First-principles data

- CuPt [I41/amd, #141]: optB88-vdW electronic density of states near the Fermi level (within about 0.4 eV) 0.822 states/eV per atom
- PdRh2 [P-3m1, #164]: HSE06 hybrid DFT electronic density of states near the Fermi level (within about 0.4 eV) 1.095 states/eV per atom
- InNp2Pt2 [P4/mbm, #127]: PBEsol+SOC (remark: not the ground state) electronic density of states near the Fermi level (within about 0.4 eV) 2.354 states/eV per atom, largest local spin magnetic moment μ_spin 3.023 μB, largest single-atom μ_orb (magnitude) 3.118 μB
- NbTiZn4 [F-43m, #216]: HSE06 hybrid DFT electronic density of states near the Fermi level (within about 0.4 eV) 0.761 states/eV per atom
- As2SbSn4 [I-42m, #121], substitutional In on the Sb site (In_Sb), 1 in every 5 substituted: HSE06 hybrid DFT electronic density of states near the Fermi level (within about 0.4 eV) 0.236 states/eV per atom
- CMgScY2 [P4/mmm, #123]: r2SCAN meta-GGA electronic density of states near the Fermi level (within about 0.4 eV) 0.830 states/eV per atom
- PtTa2 [I4/mcm, #140], substitutional Hf on the Ta site (Hf_Ta), 1 in every 16 substituted: r2SCAN meta-GGA electronic density of states near the Fermi level (within about 0.4 eV) 0.711 states/eV per atom
- NiPt2Y3 [P21/m, #11], substitutional Sr on the Y site (Sr_Y) (next to 1 Ni and 6 Pt), 1 in every 12 substituted: HSE06 hybrid DFT electronic density of states near the Fermi level (within about 0.4 eV) 0.505 states/eV per atom